DFT results

* BaIrSbO6 (P312): HSE06 formation energy -1.6 eV atom⁻¹
* Ge8S3Se3Te2 (Cm), sheet, 1 layer: MS1 (remark: doubtful: it includes the strain energy of another functional's geometry) formation energy -0.1 eV atom⁻¹